Ti3Co2In in P4/mmm, No. 123 by r²SCAN => N_3d(EF) of Ti in states/(eV·Ti atom) 0.71, N_3d(EF) of Co in states/(eV·Co atom) 0.23, N_5s(EF) of In in states/(eV·In atom) 0.015, N_5p(EF) of In in states/(eV·In atom) 0.17
BaNb5O13 in Pbcm, No. 57 by r²SCAN => N_5d(EF) of Ba in states/(eV·Ba atom) 0.009, N_4d(EF) of Nb in states/(eV·Nb atom) 0.39, N_2p(EF) of O in states/(eV·O atom) 0.019
Ta4MoCr in P4/mmm, No. 123 by r²SCAN => N_5d(EF) of Ta in states/(eV·Ta atom) 0.60, N_4d(EF) of Mo in states/(eV·Mo atom) 0.75, N_3d(EF) of Cr in states/(eV·Cr atom) 0.99
Pd4AuBi2 in C2/m, No. 12 by r²SCAN => N_4d(EF) of Pd in states/(eV·Pd atom) 0.34, N_5d(EF) of Au in states/(eV·Au atom) 0.091, N_6s(EF) of Bi in states/(eV·Bi atom) 0.059, N_6p(EF) of Bi in states/(eV·Bi atom) 0.55
Pt2RhIn in P4/mmm, No. 123 by r²SCAN => N_5d(EF) of Pt in states/(eV·Pt atom) 0.69, N_4d(EF) of Rh in states/(eV·Rh atom) 1.28, N_5s(EF) of In in states/(eV·In atom) 0.18, N_5p(EF) of In in states/(eV·In atom) 0.12
Nb2VSb in Ama2 by r²SCAN => N_4d(EF) of Nb in states/(eV·Nb atom) 0.38, N_3d(EF) of V in states/(eV·V atom) 0.71, N_5s(EF) of Sb in states/(eV·Sb atom) 0.004, N_5p(EF) of Sb in states/(eV·Sb atom) 0.028
MnPd5In4 in P4/mmm, No. 123 by r²SCAN => N_3d(EF) of Mn in states/(eV·Mn atom) 0.27, N_4d(EF) of Pd in states/(eV·Pd atom) 0.22, N_5s(EF) of In in states/(eV·In atom) 0.086, N_5p(EF) of In in states/(eV·In atom) 0.32
Mo2Pd6Pt in C2/m, No. 12 by r²SCAN => N_4d(EF) of Mo in states/(eV·Mo atom) 1.60, N_4d(EF) of Pd in states/(eV·Pd atom) 0.56, N_5d(EF) of Pt in states/(eV·Pt atom) 0.61